1. RuTi (Pm-3m), La migration by the vacancy mechanism, on Ti's site, paired with a vacancy of Ti: r²SCAN (remark: not checked against measurements; an upper bound; activation energies built on it missed their lab check) migration energy for three-dimensional diffusion 2.91 eV, highest transition-state energy among the impurity hops, referenced to the ground-state impurity–vacancy complex 0.73 eV
2. antipolar Pbca phase of Hf0.5Zr0.5O2 with 12.5% Ti substitution on the cation sublattice, clamped to the polar phase's (001) plane at 0% biaxial strain, in its own lowest orientation, one quasi-random Hf14Zr14Ti4O64 cell: LDA (remark: not checked against measurements) calculated bandgap energy (counting any defect levels) 2.98 eV